Simulation summary

Task: estimate the r²SCAN result for ordered Cd$_{0.125}$Hg$_{0.875}$S$_{0.5}$Se$_{0.5}$ [Pm].
Answer: a-axis length 7.413 Å, b lattice parameter 4.277 Å and lattice constant c 14.18 Å

Q: What does r²SCAN give for a Sb dopant on a Te site (SbTe) in a sheet of ordered HfS$_{1.5}$Te$_{0.5}$ (1 of 6 replaced)?
A: The a-axis length is 3.677 Å, the b lattice parameter is 6.476 Å, the separation of the outermost nuclei along the surface normal is 3.440 Å, the average nearest-neighbor distance at the 3-coordinate dopant site is 2.949 Å and the change in the in-plane area per atom is -1.080 %.

Task: estimate the r²SCAN result for a Nb dopant on a Ta site (NbTa) in TaSi$_3$C$_4$ [Amm2] (1 of 4 replaced).
Answer: a-axis length 3.145 Å, b lattice parameter 6.412 Å, lattice constant c 9.027 Å, average nearest-neighbor distance at the 4-coordinate dopant site 2.061 Å and relative change in mean atomic volume 0.055 %

Q: What does r²SCAN give for Ba$_2$IrNiZn$_6$ [R$\bar{3}$m]?
A: The a-axis length is 6.658 Å, the lattice constant c is 16.79 Å, the density is 7.094 g cm⁻³, the mean NN distance is 2.566 Å and the shortest interatomic distance is 2.354 Å.